Calculated properties

According to PBEsol on HSE06 geometries, B_{Si} in hafnon (HfSiO4) (charge +1, spin 1, about C2v symmetry, nucleus: O with 1 B at 1.55 Å and 2 Hf at 2.32 to 2.46 Å, with the most spin, mean of 2 alike) (remark: a lower, rearranged state exists; another electronic state than HSE06's) has an isotropic ¹⁷O hyperfine coupling a of -9.74 MHz, an axial ¹⁷O hyperfine coupling b (A∥ = a + 2b) of -8.42 MHz, a quadrupole coupling eQVzz/h of ¹⁷O of 2.36 MHz and a net spin on the atom (in its Voronoi cell) of 0.608 electrons.
According to r2SCAN+rVV10, the reaction O-H* + acetone → O-(acetone·H)* on a-Al2O3 (7.2 OH/nm²) (surface cell area 1.11 nm²) (remark: this method missed its lab check on barriers; includes a surface proton's move; one patch of a glass that a learned potential made; the slab has a lower form) has an activation barrier (from the adsorbed state) of 1.18 eV.
According to RPBE, Sc segregated at the fcc Cu Σ5 (210)[001] symmetric tilt GB (1.17 at/nm² of solute) (remark: the same calculation in r2SCAN missed its lab check) has a segregation energy from its most stable site in bulk Cu (negative if bound) (most stable site) of -0.74 eV.
According to B2GP-PLYP-D3(BJ)//ωB97X-D3(BJ), gaseous IrF4 (name: iridium tetrafluoride) (remark: not checked against measurements; a ground state's spin is unsure) has an adiabatic ionization energy of 11.90 eV.
At the r2SCAN ΔSCF on r2SCAN+rVV10 geometries level, an F atom (bonded to S; one of 5 alike) of intact adsorbed SF6 on OH-terminated m-HfO2(-111) (terminal OH: 2.3 nm⁻², bridging OH: 2.3 nm⁻²) (coverage 0.76 × 10¹⁴ cm⁻²) (remark: its lab check passed, but had no case like this; less sure, as electrons probably drifted into a level that the hole pulls down) shows a core-level F 1s binding energy (from the vacuum level of the adsorbate-free surface, calibrated to one measured line) of 693.97 eV.
At the HSE06 (relaxed in HSE06) level, interstitial oxygen in low-density amorphous InGaZnO4 (4.75 g/cm³) (at a site where it rests at charge 0 as a peroxide ion, with O bonded to Ga at 1.84 Å, and O bonded to Zn at 1.90 Å, In at 2.18 Å) (remark: a learned potential made the glass; not checked against measurements, and a related check on crystals missed; one site in one model) shows a transition level below conduction band (0/-1) of 0.57 eV, a transition level below conduction band (-1/-2) of 1.34 eV, a transition level above valence band (0/-2) of 1.67 eV, a transition level above valence band (0/-1) of 2.06 eV and a transition level above valence band (-1/-2) of 1.28 eV.
At the r2SCAN+rVV10 level, the polar Pca2₁ phase of HfO2 with 6.25 cat.% Sc and compensating vacancies on 1.56% of O sites (zero external stress, single Hf30Sc2O63 SQS cell, concerted ferroelectric switching via tetragonal geometry) (remark: not checked against measurements) shows a switching barrier of 66.5 meV per formula unit, an energy of the reversed state relative to the start, with the dopants left in place of 5.7 meV per formula unit and a spontaneous polarization (half the charge switched along c) of 50.3 μC/cm².
According to DD-RSH-CAM, As_{Zr} in TiZrPb2O6 (R3m, rhombohedral) has a distance from the As atom to its nearest neighbour, O (charge +1) of 1.77 Å, a displacement of the As atom from the lattice site (charge +1) of 0.28 Å, a distance from the As atom to its nearest neighbour, O (charge -1) of 1.77 Å and a displacement of the As atom from the lattice site (charge -1) of 0.36 Å.